First-principles data

DFT (r2SCAN) predicts that a Ga atom (bonded to 4 O; 2.74 Å from the defect) at interstitial H (charge +1; as a hydroxyl; nearest metals Ga at 2.5 Å, Zn at 2.5 Å, Zn at 2.7 Å, Ga at 2.7 Å and Ga at 2.8 Å) in InGaZnO4 in the amorphous phase (remark: such values missed their lab check; a learned potential made the glass; includes a lasting rearrangement of the glass) has a NQCC C_Q for Ga-71 of -16.4 MHz and an EFG tensor asymmetry of 0.89.
LAK on r²SCAN geometries predicts that a Ga atom (bonded to 4 O; 2.59 Å from the defect) at interstitial H (charge -1; as H on metal; nearest metals In at 2.0 Å, Ga at 2.1 Å, In at 2.2 Å, Ga at 2.6 Å and Ga at 3.0 Å) in amorphous mixed oxide of indium, gallium and zinc in the atomic proportions 2:2:1 (remark: such values missed their lab check; a learned potential made the glass; usually not the lowest form at this charge) has a NQCC C_Q for Ga-71 of -18.6 MHz.
HSE06 on r²SCAN geometries gives a Ga atom (bonded to 5 O; to 6 O without the defect; 2.15 Å from the defect) at an O vacancy (charge +2; the missing O was bonded to 4 Ga; nearest metals Ga at 2.1 Å, Ga at 2.2 Å, Ga at 2.3 Å, Ga at 2.4 Å and Ga at 3.3 Å) in amorphous Ga2O3 (remark: such values missed their lab check; a learned potential made the glass) a NQCC C_Q for Ga-71 of -17.8 MHz.
DFT (r2SCAN) gives a Ga atom (bonded to 4 O; 2.91 Å from the defect) at interstitial H (charge +1; as a hydroxyl; nearest metals Ga at 2.4 Å, In at 2.7 Å, In at 2.8 Å, Ga at 2.9 Å and Zn at 3.0 Å) in amorphous mixed oxide of indium, gallium and zinc in the atomic proportions 2:1:1 (remark: such values missed their lab check; a learned potential made the glass) a NQCC C_Q for Ga-71 of 14.2 MHz and an EFG tensor asymmetry of 0.72.
LAK on r²SCAN geometries predicts that a Ga atom (bonded to 4 O; 2.39 Å from the defect) at interstitial H (charge -1; as a hydroxyl; nearest metals Ga at 2.4 Å, Zn at 2.5 Å, Zn at 2.5 Å, Ga at 2.8 Å and In at 3.0 Å) in amorphous In-Ga-Zn oxide (In:Ga:Zn = 1:4:1) (remark: such values missed their lab check; a learned potential made the glass; it may ionize in a larger cell; metals trap two of the electrons, and in HSE06 such forms are almost never as stable as charge +1) has a NQCC C_Q for Ga-71 of 12.2 MHz.